Within EV93, Sc<sub>2</sub>Ni<sub>2</sub>Zn [Immm] (-0.75% (010) biaxial strain) is found to have a density of electronic states g(E) within roughly 0.2 eV on either side of the Fermi level of 0.644 states/eV per atom. Ag2CuSn [Fm-3m] was studied in AM05, where its density of electronic states g(E) within roughly 0.2 eV on either side of the Fermi level equals 0.221 states/eV per atom and its Fermi velocity averaged over the Fermi surface equals 11.76 10⁵ m/s. Au<sub>2</sub>Pb [Fm-3m] was studied in DFT-PBEsol, where its density of electronic states g(E) within roughly 0.2 eV on either side of the Fermi level equals 0.407 states/eV per atom and its Fermi velocity averaged over the Fermi surface equals 9.911 10⁵ m/s. Ni3AuSn2Sb [Cm] (+2% biaxial strain in the (001) plane) was studied in DFT (r2SCAN), where its density of electronic states g(E) within roughly 0.2 eV on either side of the Fermi level equals 0.456 states/eV per atom, its E(ε) − E(0) equals 7.016 meV per atom and its average of the two in-plane principal stresses (tension taken as positive) equals 3.170 GPa.